Simulation summary

HSE06 gives NbHgBr6 (C2/m, no. 12) a calculated band gap E_g of 1.94 eV.

r2SCAN+rVV10 predicts that Ba3Na4As4 (Immm, no. 71) has a calculated smallest direct band-gap energy E_g,dir of 0.39 eV.

r2SCAN gives In2RhSc (I4/mmm, no. 139) an orbital-resolved DOS at E_F for Sc 3d (eV⁻¹ per Sc atom) of 0.60, an orbital-resolved DOS at E_F for Rh 4d (eV⁻¹ per Rh atom) of 0.32, an orbital-resolved DOS at E_F for In 5s (eV⁻¹ per In atom) of 0.057 and an orbital-resolved DOS at E_F for In 5p (eV⁻¹ per In atom) of 0.33.

r2SCAN predicts that Rb2C2O4 (Pbam, no. 55) has an electron effective mass along [001] of 1.3 m_0, an effective electron mass in the a direction of 1.6 m_0 and a m_e* along b of 2.6 m_0.